{"formula": "rhombohedral ScLaSb₂O₆", "sg": "#160", "xc": "r2SCAN+rVV10", "electron effective mass m* [m_0]": 0.73}
{"formula": "monoclinic lithium phosphide Li₂P₃", "sg": "#12", "case": "pressurized to 1.5 GPa", "xc": "HSE06", "calculated band-gap energy [eV]": 1.46}
{"formula": "trigonal WNbSe₃Te", "sg": "#156", "case": "+3% biaxial strain parallel to (0001)", "xc": "r2SCAN+rVV10", "density of states within about 0.2 eV of the Fermi energy [states/eV per atom]": 0.512, "ΔE vs. the undeformed cell [meV per atom]": 23.57, "mean in-plane normal stress in the tension-positive convention [GPa]": 5.347}
{"formula": "cubic titanium yttrium nitride Ti₃YN", "sg": "#221", "xc": "HSE06", "calculated band-gap energy [eV]": 0.00}
{"formula": "YZnIn", "sg": "Imma", "xc": "PET-OMat-S (machine-learned potential)", "bulk modulus B0 [GPa]": 60}
{"formula": "orthorhombic titanium vanadium niobium oxide TiV₂NbO₈", "sg": "#71", "xc": "optB88-vdW", "E_form [eV/atom]": -2.93}
{"formula": "Sc2ZnGeO6", "sg": "P-6m2", "xc": "HSE06", "calculated Eg (direct) [eV]": 1.448}
{"formula": "CuAu-ordered GaAlAs₂", "sg": "#115", "xc": "GW (G0W0 from LDA)", "calculated band-gap energy [eV]": 1.27}
{"formula": "zirconium tin platinum selenide ZrSn₂PtSe₈", "case": "two-dimensional crystal, +1.5% in-plane biaxial strain", "xc": "PBE", "ionisation energy [eV]": 5.92}
{"formula": "rhombohedral SnSi₇C₈", "sg": "#160", "xc": "GFN1-xTB (tight binding)", "volume per atom [Å³ per atom]": 11.5}
{"formula": "hexagonal YSi₂ (yttrium disilicide)", "sg": "#191", "case": "+3% biaxial strain parallel to (0001)", "xc": "PBE", "remark": "without LO-TO splitting", "highest-frequency Γ mode without LO–TO splitting [cm^-1]": 328}
{"formula": "NiPtF6", "sg": "R-3", "xc": "r2SCAN+rVV10", "net spin moment [μ_B/atom]": 0.25, "measured": "saturation moment per atom = 0.136 μB (LiSbF6 type, 4.2 K, magnetization vs 1/H)"}
{"formula": "Ge9Sn", "sg": "R3m", "xc": "PET-MAD-S 1.6 (machine-learned potential)", "remark": "without LO-TO splitting", "highest-frequency Γ mode without LO–TO splitting [cm^-1]": 281}
{"formula": "alpha-LiSiNO", "xc": "PET-OMAD-S (machine-learned potential)", "volume per atom [Å³ per atom]": 9.8}
{"formula": "trigonal copper zirconium phosphide Cu₂ZrP₂", "sg": "#164", "case": "-1.2% [0001] uniaxial strain", "xc": "PBEsol", "calculated band-gap energy [eV]": 0.00}
{"formula": "Sn₂SSe", "case": "two-dimensional crystal, uniaxially strained by +2.4% along a shortest lattice vector, transverse dimensions unchanged", "xc": "PET-OMAD-S (machine-learned potential)", "min. optical phonon freq. at Γ (imag. as negative) [cm^-1]": -77.14}
{"formula": "hexagonal yttrium manganese cobalt oxide Y₂MnCoO₆", "sg": "#187", "case": "-1% biaxial strain parallel to (112̄0)", "xc": "r²SCAN", "remark": "not the ground state; doubtful: the cells may differ in a second way, such as a distortion that only some of them made, so their differences needn't come from the stated change", "net spin moment [μ_B/atom]": 0.60}
{"formula": "tetragonal SnPbSeTe", "sg": "#123", "case": "uniaxial strain ∥ [110]: +2%, transverse dimensions constant", "xc": "PBEsol", "average nearest-neighbor distance [angstrom]": 3.100, "shortest Pb–neighbor distance in the first coordination shell [angstrom]": 3.100, "distance from Pb to its farthest first-shell neighbor [angstrom]": 3.178}
{"formula": "tetragonal indium aluminum arsenide In₂AlAs₃", "sg": "#119", "xc": "GW (G0W0 from PBE)", "calculated Eg (direct) [eV]": 0.940}
{"formula": "trigonal Sc₂Ge₂Te₅", "sg": "#164", "xc": "LDA", "electron effective mass m* [m_0]": 0.44}
{"formula": "trigonal manganese cobalt gallium germanide Mn₃Co₆Ga₂Ge", "sg": "#164", "case": "-4.5% [112̄0] uniaxial strain", "xc": "PBE", "remark": "doubtful", "density of states within about 0.4 eV of the Fermi energy [states/eV per atom]": 0.552, "DOS spin polarization near EF [%]": 58.27, "ΔE vs. the undeformed cell [meV per atom]": 18.65}
{"formula": "alpha-sodium metaaluminate", "case": "+1% [11̄00] uniaxial strain", "xc": "PBE", "ΔE vs. the undeformed cell [meV per atom]": 0.775, "uniaxial stress (+ tensile, − compressive) [GPa]": 2.739}
{"formula": "orthorhombic magnesium zinc oxide MgZn₃O₄", "sg": "#25", "case": "-0.8% [100] uniaxial strain", "xc": "r²SCAN", "ΔE vs. the undeformed cell [meV per atom]": 0.322, "uniaxial stress (+ tensile, − compressive) [GPa]": -0.972}
{"formula": "ScInS3", "sg": "P3m1", "xc": "r2SCAN+D3(BJ)", "calculated band-gap energy [eV]": 1.86}
{"formula": "cubic Li-Mg-Ag-Sn compound LiMgAgSn", "sg": "#216", "xc": "optB88-vdW", "bulk modulus B0 [GPa]": 54}
{"formula": "Fe3Co2Pd", "sg": "P4/mmm", "xc": "PET-OMat-S (machine-learned potential)", "Voigt–Reuss–Hill shear modulus [GPa]": 68.65, "Young's modulus (Voigt–Reuss–Hill average) [GPa]": 181.9, "elastic stiffness constant C11 [GPa]": 231.9, "elastic stiffness constant C12 [GPa]": 126.8, "elastic stiffness constant C13 [GPa]": 152.3, "elastic stiffness constant C33 [GPa]": 239.0}
{"formula": "trigonal WFeS₃Se", "sg": "#156", "case": "pressurized to 0.5 GPa", "xc": "rev-vdW-DF2", "volume per atom [Å³ per atom]": 17.4}
{"formula": "rhombohedral indium gallium sulfide InGaS₂", "sg": "#160", "xc": "r2SCAN+D3(BJ)", "volume per atom [Å³ per atom]": 23.9}
{"formula": "rhombohedral Nb-Mo-Co compound Nb₂Mo₄Co₇", "sg": "#160", "xc": "r²SCAN", "net spin moment [μ_B/atom]": 0.91}
{"formula": "monoclinic niobium iridium silicide Nb₃IrSi₄", "sg": "#6", "xc": "r2SCAN+rVV10", "remark": "doubtful: it includes the strain energy of another functional's geometry", "E_form [eV/atom]": -0.49}
{"formula": "hexagonal molybdenum rhenium telluride MoReTe₄", "sg": "#187", "xc": "PBE+D3(BJ)", "density of states within about 0.2 eV of the Fermi energy [states/eV per atom]": 0.565, "DOS spin polarization near EF [%]": 24.24, "largest local magnetic moment (spin contribution) [μB]": 0.488}
{"formula": "monoclinic Nb₂VCN₂", "sg": "#5", "xc": "PBEsol", "density of states within about 0.2 eV of the Fermi energy [states/eV per atom]": 0.524, "directionally averaged resistivity–mean free path product [10⁻¹⁶ Ω m²]": 11.91}